Within LDA, a sheet of As2O3 (P21) (2 layers) is found to have an ionisation energy of 6.17 eV.
Within r2SCAN+SOC, A15 AlV₃ is found to have a DOS near E_F (about ±0.4 eV) of 1.433 states/eV per atom.
Within r2SCAN, the CuO₂Br(112̄0) surface (R3̄m, no. 166) (6.3 Å film) is found to have a DOS near E_F (about ±0.2 eV) of 0.558 states/eV per atom, a spin polarization P close to the Fermi level of -4.70 % and a largest on-site spin moment of 0.664 Bohr magnetons.
The (010) surface of cesium gold copper selenide (Cs₂AuCuSe₂) (C2/m, no. 12) (5.4 Å film) was studied in r2SCAN, where its surface energy σ equals 0.22 J/m2.
Within HSE06, ruthenium incorporated on the rhodium sublattice (RuRh) in Ti₂Rh intermetallic (I4/mmm, no. 139) (1 in 9) is found to have a DOS near E_F (about ±0.4 eV) of 0.394 states/eV per atom.
A neutral tellurium-on-palladium antisite (TePd) (site 1 of 2) in palladium gold telluride (Pd₃AuTe₈) (C2/m, no. 12) (36-atom cell) was studied in HSE06, where its DOS near E_F (about ±0.4 eV) equals 0.413 states/eV per atom.
A neutral cobalt vacancy defect (Va_Co) in VFeCoGa intermetallic (F4̄3m, no. 216) (32-atom cell) was studied in PBEsol+DMFT, where its largest lasting magnetic moment of any d shell in the paramagnetic regime equals 0.555 Bohr magnetons and its largest instantaneous d-shell moment m_inst equals 1.835 Bohr magnetons.
Within HSE06, a neutral oxygen vacancy defect (VO) (site 3 of 4) in ThBaP₂O₈ (C2/c, no. 15) (48-atom cell) is found to have a calculated maximum gap around the Fermi energy of 5.157 eV and a calculated E_gap (HOMO-LUMO) of 5.157 eV.
Within r2SCAN+SOC, the (112̄0) surface of Ta₃W₂Mo intermetallic (P3m1, no. 156) (6.8 Å film) (remark: doubtful: it includes the strain energy of another functional's geometry) is found to have a surface energy σ of 3.02 J/m2.
Within MS-PBEl, a neutral tantalum vacancy defect (VTa) (site 2 of 2) in zirconium tantalum carbide (ZrTa₃C₄) (I4/mmm, no. 139) (32-atom cell, from the pure elements) (remark: doubtful: it includes the strain energy of another functional's geometry) is found to have an E_f of 4.66 eV.
the Ag₃Y₃Si₂Ge(101̄0) surface (P6̄2m, no. 189) (12.1 Å film) was studied in PBEsol, where its surface energy σ equals 1.66 J/m2.
Within r2SCAN, tantalum incorporated on the hafnium sublattice (TaHf) (6-fold site) in hafnium germanide (Hf₃Ge₂) (P4/mbm, no. 127) (1 in 18) is found to have a DOS near E_F (about ±0.4 eV) of 0.584 states/eV per atom.
Within MACE-MPA-0 (machine-learned potential), manganese incorporated on the tellurium sublattice (MnTe) (4-fold site) in digallium pentatelluride (I4/m, no. 87) (1 in 20) is found to have a substitution energy E_sub of 0.05 eV.
SrPt₃Ga₄ intermetallic (P4/mmm, no. 123) was studied in PBEsol, where its compression modulus equals 112 GPa.
Within HSE06, a neutral vanadium-on-tantalum antisite in Ta₂VW₃ intermetallic (P4/mmm, no. 123) (24-atom cell, from the pure elements) (remark: doubtful: it includes the strain energy of another functional's geometry) is found to have an E_f of 0.28 eV.
Within HSE06, Co₂Pd₃Ni intermetallic (P1, no. 1) is found to have a calculated band-gap energy of 0.00 eV.